Q: What does a photodiode's simulation (drift-diffusion, with HSE06's gap and carriers and r2SCAN+rVV10's spectrum) give for triclinic Ag2HgSeSiTe3 [#1] (wavelength: 940, thickness: 600, diameter: 5, bias: 1.2, gap: HSE06, bands: hse06)?
A: The QE at 940 nm is 0.00 % and the η × f_3dB is 0.00 GHz.